Computed values

formula & symmetry & case & theory & calculated band gap [eV] & measured \\
\hline
Ca2Rh & I4/mcm & (101) surface, 4.6 Å film & HSE & 0.00 & - \\
zincblende BP & - & - & HSE & 2.13 & band gap 2.1 eV (zincblende, 300 K) \\
monoclinic ScPdAu4 & #12 & - & HSE & 0.00 & - \\
rhombohedral TiCu3Ni2 & #160 & - & OFR2 & 0.00 & - \\
orthorhombic Al5P3Sb2 & #44 & - & HSE & 1.34 & - \\
tetragonal CsRbCaCl4 (100) & #107 & film thickness 10.6 Å & HSE & 5.92 & - \\
monoclinic Bi4Sb2SeTe8 & #8 & - & HSE06+D3(BJ) & 0.78 & - \\
L21 NbCo2Ga (110) & - & film thickness 4.2 Å & HSE & 0.00 & - \\
orthorhombic Al2BAs3 & #44 & - & HSE & 1.39 & - \\
BaGa3Al & - & (100)-cut slab, ca. 11 Å thick, outermost aluminum exchanged for indium & HSE & 0.00 & - \\
NaSrBi & - & (10-10) film, about 7 Å thick (on the ordered crystal's own axes), with Ba for the outermost Sr & PBEsol+D3(BJ) & 0.35 & - \\
tetragonal Ta2Co2AlSb & #122 & - & HSE & 1.37 & - \\
monoclinic Zr2Pt2Ga (100) & #15 & film thickness 13.3 Å & HSE & 0.00 & - \\
tetragonal TaNbC2 (101) & #141 & film thickness 4.0 Å & HSE & 0.00 & - \\
orthorhombic SbAs3 & #43 & - & rev-vdW-DF2 & 0.00 & - \\
tetragonal W2Rh3Zn & #123 & - & HSEsol & 0.00 & - \\